First-principles data

hydroxylated (010) surface of β-Ga2O3, with terminal and bridging OH at 5.8 and 5.8 nm⁻² respectively, etch step *Ga + *OH + HF(g) + NH3(g) → *Ga-F + H2O(g) + NH3(g) (HF turning OH into H2O, with NH3 as the proton's relay), 1.37 nm² surface cell by r²SCAN+rVV10 => length of the new Ga-F bond in the product 1.86 Å